Computed values

1. Na$_2$O$_5$WZn (#129): r2SCAN meta-GGA compression modulus 79 GPa
2. PtSiSr (#198): r2SCAN meta-GGA compression modulus 87 GPa
3. Mn$_2$Si$_6$Ti (#21): r2SCAN meta-GGA compression modulus 127 GPa
4. Bi$_3$Ir$_2$Sn$_3$ (#148): r2SCAN meta-GGA compression modulus 82 GPa